Calculated properties

HSE06 on r²SCAN geometries gives an O atom (bonded to 1 In and 3 Zn; 3.17 Å from the defect) at an O vacancy holding one H (charge +1; as H on metal; the missing O was bonded to 2 In and 1 Ga; nearest metals Ga at 1.9 Å, In at 2.3 Å, In at 2.6 Å, Zn at 2.8 Å and In at 3.1 Å) in a-InGaZnO4 model prepared by cooling at 270 K/ps (remark: such values missed their lab check; a learned potential made the glass; the sign means little, as η is near 1) a ¹⁷O C_Q of -2.71 MHz.